Compound  Space group  Case  Functional  Remark  Result
SrCo2NiF8 (strontium cobalt nickel fluoride)  P2/m  -  GGA-PBEsol  not the ground state  calculated bandgap 0.20 eV
La4Pd3Rh intermetallic  P-1  -1% (001) biaxial strain  GGA-PBEsol  -  volume 23.9 Å³ per atom
NiTi intermetallic  P31m  uniaxially strained by -1% along [0001]  EAM (force field)  doubtful  strain energy 1.031 meV/atom; uniaxial stress (tension positive) -2.357 GPa
ScAu2Ga7 intermetallic  I4/mmm  -  GGA-PBEsol  -  DOS within ~0.2 eV of EF 0.315 states/eV per atom
VRe8  I4/mmm  -  r²SCAN  -  volume 14.6 Å³ per atom
Hf2GaAl3  R-3m  -  HSE  -  heat of formation -0.50 eV atom⁻¹
TaMoO5 (tantalum molybdenum oxide)  Pmma  -  r²SCAN  -  heat of formation -2.48 eV atom⁻¹
Pt3AgZn2 intermetallic  P4/mmm  -  r²SCAN  -  calculated bandgap 0.00 eV